Si(100)-(2×1), with one H on each dimer atom, band of the rock of CH3 bonded to Si (mixed with the antisymmetric Si-C stretch of CH3 bonded to Si; the 3rd highest in wavenumber of 3 such; 3 modes per cell) at the reacting site after the step Si-H* + SiMe3(NMe2) → Si-SiMe3* + HNMe2, 1.2 nm² cell by r2SCAN+rVV10 (remark: the product may have lower forms) => mean harmonic wavenumber weighted by IR intensity 689 cm^-1, harmonic frequency ω of the deuterated analog (D for H) 542 cm^-1